Computed values

| Crystal | Space group | System | measured | Method | Remark | Surface formation energy [J m⁻²] |
|---|---|---|---|---|---|---|
| cubic BaF$_{2}$(110) surface | - | d$_{slab}$ = 8.7 Å | BaF2 (Fm-3m): surface energy 0.28 J/m² (single crystal, solid-vapour) | r2SCAN+rVV10 | - | 0.59 |
| Ga$_{2}$CaSr$_{2}$Ge$_{2}$(010) surface | Immm, no. 71 | d$_{slab}$ = 6.9 Å | - | r2SCAN+SOC | doubtful: it includes the strain energy of another functional's geometry | 0.97 |
| CuKCl$_{2}$(10$\bar{1}$0) surface | R$\bar{3}$m, no. 166 | d$_{slab}$ = 9.8 Å | - | PBEsol | - | 0.23 |
| Cu2InAlSe4 | I-42m | (100) surface, 11.3 Å film | - | r2SCAN | doubtful: it includes the strain energy of another functional's geometry | 0.75 |
| β-KBH$_{4}$(100) surface | - | d$_{slab}$ = 11.6 Å | - | HISS | doubtful: it includes the strain energy of another functional's geometry | 0.22 |
| Y$_{2}$NBi(100) surface | P4/nmm, no. 129 | d$_{slab}$ = 11.3 Å | - | r2SCAN+rVV10 | - | 1.28 |
| Cd$_{5}$S$_{2}$Se$_{3}$(11$\bar{2}$0) surface | R3m, no. 160 | d$_{slab}$ = 6.3 Å | - | PBEsol | - | 0.39 |
| FeCo3Ni8 | P-31m | (10-10) surface, 7.4 Å film | - | MEAM (force field) | - | 2.00 |
| HfTi2GeO8 | Immm | (001) surface, 9.8 Å film | - | r2SCAN+D3(BJ)-ATM | - | 1.08 |
| CuPd$_{8}$(110) surface | I4/mmm, no. 139 | d$_{slab}$ = 17.3 Å | - | HSE06 | doubtful: it includes the strain energy of another functional's geometry | 1.46 |
| AgTi$_{2}$Zr$_{3}$(110) surface | P4/mmm, no. 123 | d$_{slab}$ = 4.3 Å | - | HSE06 | doubtful: it includes the strain energy of another functional's geometry | 1.47 |
| Rh$_{2}$MgSi(001) surface | Cmcm, no. 63 | d$_{slab}$ = 7.0 Å | - | HSE06 | doubtful: it includes the strain energy of another functional's geometry | 1.88 |
| Bi3SbTe6 | P21/m | (010) surface, 4.3 Å film | - | LDA | doubtful: it includes the strain energy of another functional's geometry | 0.33 |
| BaVS3 | Cmc21 | (110) surface, 23.0 Å film | - | HSE06 | doubtful: it includes the strain energy of another functional's geometry | 0.27 |
| Zr4CoPt | I422 | (100) surface, 9.7 Å film | - | HSE06 | doubtful: it includes the strain energy of another functional's geometry | 1.83 |
| Ti2VC2 | C2/m | (001) surface, 11.0 Å film | - | HSE06 | doubtful: it includes the strain energy of another functional's geometry | 2.57 |
| AlIn$_{2}$P$_{3}$(110) surface | Cmc2$_{1}$, no. 36 | d$_{slab}$ = 8.0 Å | - | LDA | doubtful: it includes the strain energy of another functional's geometry | 0.76 |
| Pt2B | Fddd | (010) surface, 4.3 Å film | - | r2SCAN+SOC | doubtful: it includes the strain energy of another functional's geometry | 1.65 |
| Zn$_{4}$AgPd$_{5}$(101) surface | P4/mmm, no. 123 | d$_{slab}$ = 11.4 Å | - | r2SCAN+rVV10 | - | 1.96 |
| AlMo$_{2}$C(11$\bar{2}$0) surface | R3m, no. 160 | d$_{slab}$ = 4.5 Å | - | LDA | doubtful: it includes the strain energy of another functional's geometry | 2.90 |
| IrRuCaSi$_{2}$(100) surface | I$\bar{4}$m2, no. 119 | d$_{slab}$ = 8.2 Å | - | PET-OMat-S (machine-learned potential) | - | 1.89 |
| ZrNi3Zn2 | P-3m1 | (10-10) surface, 10.8 Å film | - | HSE06 | doubtful: it includes the strain energy of another functional's geometry | 1.85 |
| AlPdY(001) surface | Pnma, no. 62 | d$_{slab}$ = 3.8 Å | - | r2SCAN | - | 1.33 |
| Hf5Mn4Ga | P4/mmm | (110) surface, 4.5 Å film | - | BLYP | doubtful: it includes the strain energy of another functional's geometry | 1.48 |